[r²SCAN+rVV10] polar orthorhombic (Pca21) HfO2 with Sn on 6.25% of the cation sites, clamped to the polar phase's (111) plane at 0% biaxial strain, in its own lowest orientation, one quasi-random Hf30Sn2O64 cell: average QTAIM atomic charge of Sn = 2.60 e, average QTAIM atomic charge of Hf = 2.73 e, average QTAIM atomic charge of O = -1.36 e
[r²SCAN+rVV10] monoclinic Hf0.5Zr0.5O2, space group P21/c, with Sn substituted on 6.25% of the cation sublattice, clamped to the polar phase's (111) plane at +2% biaxial strain, in its own lowest orientation, one quasi-random Hf15Zr15Sn2O64 cell: average QTAIM atomic charge of Sn = 2.60 e, average QTAIM atomic charge of Hf = 2.72 e, average QTAIM atomic charge of Zr = 2.68 e, average QTAIM atomic charge of O = -1.35 e